Calculated properties

[unimolecular rate theory on CCSD(T)//PBE0-D3(BJ)] gaseous SiCl2F2, 10 Pa in 100 Pa of N2 (remark: the same calculation in ωB97M-V missed its lab check on main-group rates): log10 of the upper limit to the total single-step unimolecular decomposition rate in s⁻¹ at 100 °C = -49.6, log10 of the upper limit to the total single-step unimolecular decomposition rate in s⁻¹ at 200 °C = -35.8, log10 of the upper limit to the total single-step unimolecular decomposition rate in s⁻¹ at 300 °C = -26.9, log10 of the upper limit to the total single-step unimolecular decomposition rate in s⁻¹ at 400 °C = -20.8
[unimolecular rate theory on r²SCAN-D4//PBE0-D3(BJ)] gaseous CH3C(CH3)NCCH, 10 Pa in 100 Pa of N2 (remark: the same calculation in ωB97M-V missed its lab check on main-group rates; faster routes may be missing): log10 of the upper limit to the total single-step unimolecular decomposition rate in s⁻¹ at 100 °C = -30.1, log10 of the upper limit to the total single-step unimolecular decomposition rate in s⁻¹ at 200 °C = -20.2, log10 of the upper limit to the total single-step unimolecular decomposition rate in s⁻¹ at 300 °C = -13.5, log10 of the upper limit to the total single-step unimolecular decomposition rate in s⁻¹ at 400 °C = -8.8, temperature at which the upper bound on the total single-step unimolecular decomposition rate constant reaches 0.01 s⁻¹ = 620 °C
[unimolecular rate theory on PBE0-D3(BJ)] gaseous IrI3, 10 Pa in 100 Pa of N2 (remark: the same calculation in ωB97M-V missed its lab check on main-group rates; a ground state's spin is unsure; spin-orbit coupling is treated only roughly): log10 of the upper limit to the total single-step unimolecular decomposition rate in s⁻¹ at 100 °C = -10.6, log10 of the upper limit to the total single-step unimolecular decomposition rate in s⁻¹ at 200 °C = -6.1, log10 of the upper limit to the total single-step unimolecular decomposition rate in s⁻¹ at 300 °C = -3.2, log10 of the upper limit to the total single-step unimolecular decomposition rate in s⁻¹ at 400 °C = -1.2, temperature at which the upper bound on the total single-step unimolecular decomposition rate constant reaches 0.01 s⁻¹ = 355 °C
[unimolecular rate theory on r²SCAN-D4//PBE0-D3(BJ)] gaseous cyclo[C(CH3)(SiI3)CHCHCHCH], 10 Pa in 100 Pa of N2 (remark: the same calculation in ωB97M-V missed its lab check on main-group rates; faster routes may be missing): log10 of the upper limit to the total single-step unimolecular decomposition rate in s⁻¹ at 100 °C = -10.8, log10 of the upper limit to the total single-step unimolecular decomposition rate in s⁻¹ at 200 °C = -4.1, log10 of the upper limit to the total single-step unimolecular decomposition rate in s⁻¹ at 300 °C = 0.2, log10 of the upper limit to the total single-step unimolecular decomposition rate in s⁻¹ at 400 °C = 3.1, temperature at which the upper bound on the total single-step unimolecular decomposition rate constant reaches 0.01 s⁻¹ = 245 °C